Computed values

| compound | case | theory | remark | +3/+2 CTL referenced to the VBM of amorphous HfO2 [eV] |
|---|---|---|---|---|
| O vacancy with added 2 H near the interface of amorphous HfO2 on amorphous SiO2 (model 2) | depth in a-HfO2 = 0.3 Å, relative to interface 1 | r2SCAN | one site in one model; a metastable level in HSE06; the passivant doesn't stay bonded at the defect; includes a wider rearrangement of the stack; an unsure charge correction; its depth differs with its charge; the same calculation in HSE06 missed its lab check | 0.36 |